## Ba3Ga2, slab cut parallel to the (110) plane, about 12 Å thick, with Sr for the outermost Ba
r2SCAN results
WF: 2.44 eV

## In6GaN7 [R-3, #148]
PET-MAD-S 1.6 (machine-learned potential) results
arithmetic mean of the Voigt and Reuss shear moduli: 106.7 GPa
Hill Young's modulus E_H: 269.8 GPa
C11: 354.5 GPa
C12: 119.4 GPa
C13: 96.86 GPa
C33: 378.5 GPa

## Ni3Fe [P4/nmm, #129], palladium substituting for nickel (PdNi) (site 1 of 3), 16.7% Pd
r2SCAN results
DOS within ~0.4 eV of E_F: 1.042 states/eV per atom
spin polarization near the Fermi level: -71.07 %
total magnetization of the cell: 9.708 μ_B
maximum site-projected spin moment: 2.951 μ_B

## PtTe [P63/mmc, #194]
SCAN results
DOS within ~0.4 eV of E_F: 0.532 states/eV per atom

## Ra2PdO3 [Immm], (001) surface, 20.2 Å film
HSE06 results
average nearest-neighbour interatomic distance: 2.292 angstrom
vertical distance between the film's topmost and bottommost nuclei: 17.65 angstrom
closest atom–atom distance: 2.027 angstrom

## SbSeCl, nitrogen substituting for selenium (NSe) in a sheet, 1 in 10
r2SCAN results
calculated largest gap near E_F: 1.380 eV
calculated gap between the highest occupied and lowest unoccupied levels: 0.000 eV

## alpha-CaB2H8 [Fddd, #70], neutral hydrogen monovacancy (VH) (site 1 of 2), 44-atom cell
PBEsol results
remark: doubtful: two programs disagree under PBEsol
maximum site-projected spin moment: 0.312 μ_B

## Na2ZrCl6 [R-3, #148]
rVV10 results
remark: without LO-TO splitting
highest-frequency Γ mode without LO–TO splitting: 305 cm-1

## CoO8Cl2, 2D form
PBEsol results
EA: 6.46 eV

## 1T-NbS2, carbon substituting for sulfur (CS), 5.56% C
HSE06 results
DOS within ~0.4 eV of E_F: 0.371 states/eV per atom

## Mo2CrRuN4 [P-3m1], (10-10) surface, 4.9 Å film
PBEsol results
average nearest-neighbour interatomic distance: 2.011 angstrom
vertical distance between the film's topmost and bottommost nuclei: 3.983 angstrom
closest atom–atom distance: 1.945 angstrom

## Pd2Ag7 [P-31m, #162], magnesium substituting for silver (MgAg) (next to 10 Ag and 2 Pd), 1 in 21
r2SCAN+D3(BJ)-ATM+SOC results
remark: doubtful
DOS within ~0.4 eV of E_F: 0.364 states/eV per atom

## Nb2Ru3Ni3Al4 [P1]
PBEsol results
remark: doubtful: it relaxed to a cell whose proportions differ from the given one's by over 8%
DOS within ~0.4 eV of E_F: 0.555 states/eV per atom

## Mg2Pd8Zn [P4/mmm]
PBEsol results
DOS within ~0.4 eV of E_F: 0.732 states/eV per atom
arithmetic mean of the Voigt and Reuss shear moduli: 40.40 GPa
Hill Young's modulus E_H: 111.0 GPa
C11: 176.7 GPa
C12: 132.1 GPa
C13: 134.6 GPa

## ordered Ga0.8Al0.2As [Imm2, #44]
MACE-MPA-0 (machine-learned potential) results
Debye characteristic temperature from elastic data: 307.2 K

## InAl2As2Sb [I-4m2, #119], silicon substituting for arsenic (SiAs), 1 in 10
PBEsol results
remark: doubtful
substitution energy: 1.53 eV

## RhPd4Cu5 [P4/mmm], neutral Cu-on-Pd antisite (site 1 of 2), 40-atom cell
r2SCAN results
DOS within ~0.4 eV of E_F: 0.826 states/eV per atom
spin polarization near the Fermi level: -21.94 %
total magnetization of the cell: 5.307 μ_B
maximum site-projected spin moment: 0.962 μ_B

## (11-20)-oriented B2PSb surface [R3m, #160], 6.9 Å film
LDA results
remark: doubtful: it includes the strain energy of another functional's geometry
E_surf: 1.41 J m⁻²

## TlSbTeO6 [P312], (11-20) surface, 7.9 Å film
PBEsol results
ionization potential (IP): 7.15 eV

## Ta3TiMo5 [Cm, #8]
PET-OMat-S (machine-learned potential) results
E_form: -0.12 eV atom⁻¹

## Ge2O3 [R-3, #148], 2D form, 2 layers
r2SCAN+rVV10 results
average nearest-neighbour interatomic distance: 1.904 angstrom
thickness d from the bottommost to the topmost atom: 10.65 angstrom
avg. interlayer spacing: 6.559 angstrom

## Pb5ZnS5Te [Cm, #8]
HSE06 results
calculated largest gap near E_F: 1.479 eV
calculated gap between the highest occupied and lowest unoccupied levels: 1.479 eV

## Heusler MnCo2Si [Fm-3m], Au substituting for Si, 25% Au
PBEsol results
DOS within ~0.4 eV of E_F: 0.644 states/eV per atom
spin polarization near the Fermi level: 29.09 %
total magnetization of the cell: 17.73 μ_B
maximum site-projected spin moment: 3.012 μ_B

## (001)-oriented Pd7ZnSb2As2 surface [I4/mmm, #139], 14.9 Å film
PBEsol results
WF: 4.74 eV

## CsCrTe2 [R-3m, #166]
HSEsol results
calculated bandgap energy: 0.80 eV

## Ba2CuO4 [Fmmm, #69]
r2SCAN results
average volume per atom: 14.9 Å3/atom

## Sr2MnZnO2S2 [Cm]
PBEsol+DMFT results
largest persistent d-electron local moment in the paramagnet: 4.767 μ_B
largest unscreened (instantaneous) d-shell local moment: 4.792 μ_B

## ordered In0.75Ga0.25Se [Cm, #8], 2D form, 1 layer
HSE06+BSE results
ground-state direct-exciton binding energy: 0.535 eV

## ZrCuAl [P-6m2, #187], neutral boron at an interstitial site (B_i), 36-atom cell, from the pure elements
PET-MAD-S 1.6 (machine-learned potential) results
formation enthalpy: -0.14 eV

## Ca2OsInO6 [P21/c, #14], aluminum substituting for indium (AlIn), 1 in 4
PBEsol results
remark: not the ground state; doubtful: two programs disagree under PBEsol
total magnetization of the cell: 11.99 μ_B

## (11-20)-oriented YInSn surface [P3m1, #156], 6.9 Å film
vdW-DF-cx results
WF: 3.99 eV

## Ti3Ta3Si4 [C2], In substituting for Si (site 3 of 3), 1 in 12
r2SCAN results
lattice constant a: 9.487 angstrom
b: 9.564 angstrom
c-axis lattice parameter: 3.442 angstrom
doped-site bond distance d_avg, averaged over the 9 nearest neighbours: 2.710 angstrom
atomic volume change ΔΩ/Ω_0: 2.007 %